Computed values

According to r2SCAN-D4//ωB97X-D3(BJ), the gas-phase dipolar dissociation e⁻ + InH3(AsH3) → InH3⁻ + AsH3⁺ + e⁻ (remark: not checked against measurements) has a thermochemical threshold energy at 0 K of 9.39 eV. At the rev-vdW-DF2 level, N2H4* → NH2NH* + H* on Mo(110) precovered with 6.2 Br/nm² (cell cross-section 1.12 nm^2) (remark: not checked against measurements) shows a reaction energy (each species adsorbed separately) of -1.02 eV. At the RPBE//rev-vdW-DF2 level, C2H4 adsorbed on CO-precovered Ir(111) with 3.9 CO per nm² (periodic surface cell of 1.03 square nanometres) (remark: the same calculation in rev-vdW-DF2 missed its lab check on clean surfaces) shows an adsorption energy (negative if bound) of -0.19 eV and a change in adsorption energy from the clean surface (positive if weaker) of 0.41 eV. At the ωB97M-V//ωB97X-D3(BJ) level, the gas-phase dissociation HfMeF3⁺ → HfF3⁺ + CH3 (remark: not checked against measurements) shows a dissociation energy at 0 K of 1.45 eV. At the DFT-r2SCAN level, a free-standing 1.04 nm thick (100) film of RuAl (Pm-3m) (7 atomic layers, both faces Al-terminated, 300 K, current along [011]) (remark: not checked against measurements) shows a ballistic conductance per width of 10.0 G₀/nm, a ballistic conductance per cross-sectional area of 0.744 ×10¹⁵ S/m², a ratio to the bulk's ballistic conductance per area of 0.546 and a ratio to the bulk's conductivity (at the same constant relaxation time) of 0.603. According to RPBE ΔSCF on r2SCAN+rVV10 geometries, an S atom (in C6H5S; bonded to C, and to 2 Ru of the surface) of reacted PhSH (split into C6H5S (on O and Ru) and H (on Ru)) on Ru(0001), with a quarter layer of O in hcp hollows (2×2) (coverage 0.99 per nm²) (remark: not checked against measurements; other products may be lower) has a core-level S 2p3/2 binding-energy shift (relative to S bonded to H and C in gaseous PhSH, after adding the adsorbate-free surface's work function) of -2.10 eV. According to PBE0-D3(BJ)/SMD//B3LYP-D4 with 12 explicit outer waters, the aqueous equilibrium [Cd(H2O)7]²⁺ + C3H3N2⁻ ⇌ [Cd(C3H3N2)(H2O)5]⁺ + 2 H2O (ligand, in any protonation state: pyrazole) (remark: the same calculation in ωB97M-V/SMD missed its lab check; the method's mean absolute error on like measurements is 2.2 log units) has a log10 of the binding constant at 25 °C of 8.4. According to LAK on r2SCAN geometries, Si3Ge:B (P-4m2, [B] = 2.5×10²⁰ cm⁻³, 0.694% of Si sites) (ordered alloy, periodic array of neutral dopants, site beside 4 Si, at the undoped r2SCAN lattice, site symmetry -42m, no spin-orbit coupling) (remark: the same calculation in HSE06 missed its lab check; another form is close in energy, and other methods may prefer it) has an optical effective mass of the holes of 0.333 m_e and a unscreened plasma energy of 1.02 eV. At the transition-state theory on HSE06-D3(BJ)//r2SCAN+rVV10 level, the reaction N-H* + Hf(MeCp)2Me(OMe) → N-Hf(MeCp)2Me* + MeOH (Hf(MeCp)2Me(OMe) = methoxo(methyl)bis(methylcyclopentadienyl)hafnium) on a-Si3N4 slab terminated by NH2 (4.3 nm⁻²) and NH (4.3 nm⁻²) (1.16 nm² periodic slab, gas held at 10 Pa) (remark: r2SCAN+rVV10 missed its lab check on sticking probabilities; its edge-sharing tetrahedra may be unusually reactive; one patch of a glass that a learned potential made; the slab has a lower form) shows a Arrhenius activation energy of the reaction from the adsorbed state (250 °C) of 0.89 eV, a log10 of the rate constant of the reaction from the adsorbed state in s⁻¹ (250 °C) of 2.2, a log10 of the reverse rate constant in s⁻¹ (250 °C) of 9.5 and a log10 of the reaction probability per collision (250 °C) of -7.0. According to DFT-r2SCAN, a Ga atom (bonded to 4 O; 3.09 Å from the defect) at interstitial H (charge -1; as a hydroxyl; nearest metals Ga at 2.3 Å, Zn at 2.4 Å, In at 2.6 Å, Zn at 2.9 Å and In at 3.0 Å) in amorphous InGaZnO4 of low density (4.75 g/cm³) (remark: such values missed their lab check; a learned potential made the glass; metals trap two of the electrons, and in HSE06 such forms are almost never as stable as charge +1; the sign means little, as η is near 1) has a quadrupole coupling C_Q of ⁷¹Ga of 14.0 MHz and a field-gradient asymmetry η of 0.98. According to LAK on r2SCAN geometries, an O atom (bonded to 1 In and 2 Ga; to 2 In and 2 Ga without the defect; 2.98 Å from the defect) at an O vacancy (charge +2; the missing O was bonded to 2 In and 2 Ga; nearest metals Ga at 2.0 Å, In at 2.4 Å, In at 3.0 Å, Ga at 3.1 Å and In at 3.3 Å) in amorphous indium-gallium oxide (1:5 In:Ga) (remark: such values missed their lab check; a learned potential made the glass; includes a lasting rearrangement of the glass) has a quadrupole coupling C_Q of ¹⁷O of 4.79 MHz. According to r2SCAN molecular dynamics, the recoil ejection of SiCl from the surface of hydrogen-terminated silicon (100)-(2×1) with singly capped dimer atoms and 3.4 × 10¹⁴ cm⁻² of chlorine in place of hydrogen (10.13 eV center-of-mass recoil of SiCl along the outward normal, with its Si atom 1.96 Å below the highest atom and 3 Si-Si bonds to the substrate, cell area 1.18 nm², T = 0 K, one trajectory) has a force pulling the SiCl back (at 9.46 fs) of 3.53 eV/Å, a force pulling the SiCl back (at 19.61 fs) of 4.85 eV/Å, a force pulling the SiCl back (at 32.69 fs) of 3.81 eV/Å, a force pulling the SiCl back (at 47.8 fs) of 1.93 eV/Å, a force pulling the SiCl back (at 65.4 fs) of 1.69 eV/Å and a force pulling the SiCl back (at 85.2 fs) of 1.22 eV/Å. According to ωB97X-D3(BJ), gaseous CClBrI⁻ (singlet, anion of: bromochloroiodomethyl radical) has a Hirshfeld charge on the C atom of -0.24 e, a Hirshfeld charge on the Cl atom of -0.21 e, a Hirshfeld charge on the Br atom of -0.26 e and a Hirshfeld charge on the I atom of -0.29 e. At the PBEsol on HSE06 geometries level, In on Hf's site next to a vacancy of O in monoclinic HfO2 (P21/c) (charge -2, spin 1/2, on the O site with 3 Hf at a mean 2.08 Å, about C1 symmetry, nucleus: Hf with 7 O at 2.04 to 2.26 Å, 5.8 Å from the atom with the most spin) shows a net spin on the atom (in its Voronoi cell) of 0.011 electrons. At the RPBE level, Au on Al's site in Al (Fm-3m) (remark: the same calculation in PBEsol missed its lab check) shows a relaxation volume of 0.0 Å³, a slope of the formation energy with tensile biaxial strain in the (111) plane of 0 meV/% and a slope of the formation energy with tensile strain under uniaxial stress along [100] of 0 meV/%. At the scalar-relativistic PBE0 level, the Be–Ca pair (neutral atoms, isolated) (lowest state found, referenced to the free atoms) (remark: not checked against measurements) shows an interaction energy (0.07 Å apart) of 10273.2 eV, an interaction energy (0.1 Å apart) of 6094.4 eV, an interaction energy (0.125 Å apart) of 4301.0 eV, an interaction energy (0.15 Å apart) of 3197.8 eV, an interaction energy (0.2 Å apart) of 1947.1 eV and an interaction energy (0.25 Å apart) of 1266.3 eV. At the DFT-r2SCAN level, wurtzite-type Al0.83Sc0.17N with yttrium substituted on 16.7% of the cation sites (unstressed, disorder represented by a single Al32Sc8Y8N48 quasirandom cell) (remark: not checked against measurements) shows a lattice constant a of 3.311 Å and a lattice constant c of 5.092 Å. According to DFT-r2SCAN, an O atom (bonded to 2 In and 2 Ga; 2.70 Å from the defect) at interstitial H (charge +1; as a hydroxyl; nearest metals Ga at 2.4 Å, In at 2.5 Å, Ga at 2.6 Å, In at 2.7 Å and Ga at 2.8 Å) in amorphous In-Ga oxide (In:Ga = 1:2) (remark: not checked against measurements; a learned potential made the glass; without the cell's charged background, about 0.2 eV higher per unit of positive charge; with the core hole its sign may differ) has an initial-state O 1s binding-energy shift (relative to its element's mean in the defect-free film) of 0.03 eV and an initial-state O 1s binding-energy shift (relative to the same atom without the defect) of -0.09 eV. According to DFT-HSE06, monoclinic Ca2Pt2Ge (C2/c, no. 15) (r2SCAN-relaxed structure, b < c < a) has a mean Fermi velocity of 6.17 ×10⁵ m/s. According to PBEsol + non-self-consistent spin-orbit coupling on rescaled r2SCAN geometries, a free-standing 2.16 nm thick (0001) film of TaN (P-6m2) (15 atomic layers, both faces Ta-terminated, 300 K, current along [1-100]) (remark: not checked against measurements; functionals differ widely on its moments) has a ballistic conductance per width (Fermi level shifted by -0.2 eV) of 10.5 G₀/nm, a ballistic conductance per width (Fermi level shifted by -0.1 eV) of 9.52 G₀/nm, a ballistic conductance per width (Fermi level shifted by +0.1 eV) of 6.84 G₀/nm and a ballistic conductance per width (Fermi level shifted by +0.2 eV) of 5.69 G₀/nm. At the DFT-HSE06 level, A15 Mo3Sn (Pm-3n) (r2SCAN structure) shows a product ρλ of resistivity and mean free path (constant mean free path) of 9.93 ×10⁻¹⁶ Ω m². At the RPBE//rev-vdW-DF2 level, dissociation of adsorbed NH3 into adsorbed NH2 and an adsorbed H atom on Ni-terminated δ-Ni2Si(100) (axes b < a < c) (remark: not checked against measurements) shows a reaction energy (each species adsorbed separately) of 0.32 eV. At the ωB97X-D3(BJ) level, the gas-phase reaction Ru(C2H5)Cp(CO) + HOSiH2OSiH2OH → RuH(OSiH2OSiH2OH)(C2H5)Cp(CO) (second reactant: a molecular model of a pair of neighbouring silanols; surface modeled: silica) shows an activation entropy at 298 K and 1 bar (from separated reactants, singlet path) of -207.6 J/(mol K) and a zero-point contribution to the activation enthalpy (from separated reactants, singlet path) of -0.9 kJ/mol. According to ωB97M-V//ωB97X-D3(BJ), the gas-phase dissociation HfCl3(OtBu)⁺ → HfCl2(OtBu)⁺ + Cl (remark: not checked against measurements) has a dissociation energy at 0 K of 2.31 eV.